DFT results

Within PBE+D3(BJ), Se3As2S11 (P-1) (-1.6% uniaxial strain along [001]) (remark: doubtful) is found to have a CBM effective mass of 0.50 m₀. Within DFT-r2SCAN, Al2 Ga1 In1 P4 (No. 6) (+1.5% uniaxial strain along [010]) is found to have an a-axis length of 6.449 Å, a cell length b of 3.983 Å, a c-axis length of 13.57 Å, a mass density of 3.454 g/cm³, a mean nearest-neighbour distance of 2.384 Å and a shortest bond length from P to its first coordination sphere of 2.352 Å. Within PET-MAD-S 1.6 (machine-learned potential), SnGeS$_{2}$ (#166) is found to have a B$_{0}$ of 56 GPa. Within HSE06@PBE, MgZnSiO4 (C2/m) (-3% uniaxial strain along [010], other dimensions held) is found to have a calculated band gap E$_{g}$ of 5.55 eV. Within DFT (LDA), lithium hydroxide (#129) is found to have a calculated band gap E$_{g}$ of 4.23 eV. Within optB88-vdW, LiCuO$_{2}$ (#12) (under an applied pressure of 2.5 GPa) is found to have a mean atomic volume of 9.3 Å3/atom. Within DFT (LDA), Ta$_{3}$CN$_{2}$ (#8) is found to have an average DOS within approximately ±0.4 eV of the Fermi level of 0.233 states/eV per atom. Within DFT-PBE, TiV2NbSi8 (Pmm2) (+2% biaxial strain in the (001) plane) is found to have a calculated band gap E$_{g}$ of 0.00 eV. LiGaTi$_{2}$O$_{6}$ (#123) was studied in SevenNet-0 (machine-learned potential) (remark: without LO-TO splitting), where its maximum zone-center phonon frequency (no LO-TO splitting) equals 783 cm^-1. A sheet of SnSb2S2Te2 (-1% biaxial strain in its plane) was studied in DFT-PBEsol (remark: doubtful), where its valence band maximum below the vacuum level equals 4.50 eV. Within DFT-PBEsol, In$_{2}$GaAs$_{3}$ (#119) (biaxial ε$_{∥}$ = +1.5%, (001) plane) is found to have a mean atomic volume of 26.7 Å3/atom. corundum-type titanium(III) oxide (#167) was studied in MACE-MPA-0 (machine-learned potential), where its E$_{form}$ equals -3.03 eV per atom. Experiment gives Ti2O3 (R-3c) a formation enthalpy of -1520.9 kJ/mol (β, 298 K).